formula	space group	measured	method	result
RbMnFeS3	C2/c	-	r²SCAN+rVV10	D_calc 3.38 g/cm3; energy relative to competing phases 32 meV atom⁻¹; atomization energy per atom 4.11 eV/atom
CaCu5-type YNi5	-	density 7.76 g/cm³ (CaCu5 type, X-ray density from lattice constants)	r²SCAN+rVV10	D_calc 8.08 g/cm3; energy relative to competing phases -33 meV atom⁻¹; atomization energy per atom 5.10 eV/atom; total DOS at the Fermi energy 0.71 per eV per atom
CoPa2O6	Pbcn	-	r²SCAN+U	D_calc 9.12 g/cm3; energy relative to competing phases -26 meV atom⁻¹
Ba3RhI3	I4_132	-	DFT (r2SCAN)	D_calc 4.84 g/cm3; energy relative to competing phases 40 meV atom⁻¹; atomization energy per atom 3.61 eV/atom
potassium metaarsenate	Pbcm	-	DFT (r2SCAN)	D_calc 3.56 g/cm3; energy relative to competing phases 8 meV atom⁻¹; atomization energy per atom 4.11 eV/atom
Rb2Pt	P63/mmc	-	DFT (r2SCAN)	D_calc 6.01 g/cm3; atomization energy per atom 2.39 eV/atom
Li8Cu2O5	I4/m	-	DFT (r2SCAN)	D_calc 3.26 g/cm3; energy relative to competing phases 24 meV atom⁻¹; atomization energy per atom 3.99 eV/atom
AuTe2Br	Cmcm	-	r²SCAN+rVV10	D_calc 7.77 g/cm3; atomization energy per atom 2.80 eV/atom; total DOS at the Fermi energy 0.077 per eV per atom
(C6O2Cl4)(Cl2)	P-1	-	r²SCAN+D4	D_calc 2.02 g/cm3
Sr2CaMgSi2	P2_1/m	-	DFT (r2SCAN)	D_calc 2.94 g/cm3; energy relative to competing phases 19 meV atom⁻¹; atomization energy per atom 3.28 eV/atom
Y8Co2Zn7	P2/m	-	DFT (r2SCAN)	D_calc 5.80 g/cm3; atomization energy per atom 3.39 eV/atom; total DOS at the Fermi energy 0.66 per eV per atom
BaSbP	P2_1/m	-	r²SCAN+rVV10	D_calc 5.26 g/cm3; energy relative to competing phases 37 meV atom⁻¹; atomization energy per atom 3.78 eV/atom; total DOS at the Fermi energy 0.31 per eV per atom
AgHgSCl	Pbam	-	r²SCAN+rVV10	D_calc 6.49 g/cm3; energy relative to competing phases -18 meV atom⁻¹; atomization energy per atom 2.56 eV/atom
La2Ti3O9	P4/mmm	-	r²SCAN+U	D_calc 5.30 g/cm3; energy relative to competing phases 23 meV atom⁻¹
Ba2CeMoO6	I4/m	-	r²SCAN+U	D_calc 6.54 g/cm3; energy relative to competing phases 8 meV atom⁻¹
Tl2CO3	Cm	Tl2CO3 (monoclinic, C2/m): density 7.11 g/cm³ (298 K)	DFT (r2SCAN)	D_calc 6.77 g/cm3; atomization energy per atom 4.59 eV/atom